formula & symmetry & system & theory & remark & result \\
\hline
Hf$_{2}$TiSSe$_{5}$ & P3m1 & +0.5% biaxial strain parallel to (0001) & HSE06+D3 & - & computed energy gap 0.6 eV \\
PbMoO$_{4}$ & I4$_{1}$/amd & - & r2SCAN-L & - & direction-averaged hole mass m$_{h}$ (harmonic mean) 0.659 m0 \\
InGa$_{3}$Al$_{4}$N$_{8}$ & P3m1 & ε = +2.25% along [0001], all other strain components zero & HSE06 & - & m$_{e}$* 0.34 m0 \\
SiGe & Pnnm & - & GFN1-xTB (tight binding) & - & mean atomic volume 23 Å3/atom \\
Ru7RhNi2 & P3m1 & - & HSE06 & doubtful: it includes the strain energy of another functional's geometry & formation energy 0.1 eV atom⁻¹ \\
Ti$_{6}$Co$_{5}$Ir & Immm & - & PBEsol & - & mean atomic volume 13 Å3/atom \\
GeSnSTe & R3m & +1.8% shear strain between [11-20] and [0001] & HSE06 & - & average nearest-neighbor distance ⟨d$_{NN}$⟩ 2.764 Å; shortest bond length from S to its first coordination sphere 2.723 Å; maximum first-shell S–neighbour separation r$_{max}$ 3.284 Å \\
TiPdGe & Pnma & at a pressure of 10 GPa & PBEsol & - & electronic DOS in a window of about ±0.4 eV centered on the Fermi energy 0.424 states/eV per atom \\